At the DFT (r2SCAN) level, La4Y7Mg7Zn2 in P4mm, tetragonal shows a formation energy per atom of -0.15 eV/atom.
According to r²SCAN+rVV10, CsCuZrS3 in Cmcm, orthorhombic has a formation energy per atom of -1.52 eV/atom.
According to DFT (PBE), Cs2NaMnCl6 in P4_2/mnm, tetragonal has a formation energy per atom of -1.63 eV/atom.
At the r²SCANh level, Li3B13N14 in P1 shows a formation energy per atom of -1.27 eV/atom.
According to DFT (PBE), PrFeSi2 in Cmcm, orthorhombic has a formation energy per atom of -0.63 eV/atom.
At the DFT (r2SCAN) level, hafnium(IV) oxide (HfO2) in Pmn2_1, orthorhombic shows a formation energy per atom of -3.80 eV/atom. In the lab, HfO2 (phase not stated) shows a formation enthalpy of -271.5 kcal/mol (298 K).
According to DFT (PBE), Li8SnAs in P6/mmm, hexagonal has a formation energy per atom of -0.36 eV/atom.
According to DFT (PBE), Y4Zr3O12 in P-1, triclinic has a formation energy per atom of -3.53 eV/atom.